DFT results

crystal & space group & theory & result \\
\hline
Ga1 Hf1 Ni14 & P4/mmm & DFT-r2SCAN & worst-axis ρ0λ 15.8 ×10⁻¹⁶ Ω m²; degree of spin polarization of the current 49 % \\
Ta4CuP & P4/mcc & DFT-r2SCAN & worst-axis ρ0λ 14.6 ×10⁻¹⁶ Ω m² \\
Al6 Ba1 Cu1 & P4/mmm & DFT-r2SCAN & worst-axis ρ0λ 37.7 ×10⁻¹⁶ Ω m² \\
Pt1 Rh6 V1 & P4/mmm & DFT-r2SCAN & worst-axis ρ0λ 6.56 ×10⁻¹⁶ Ω m² \\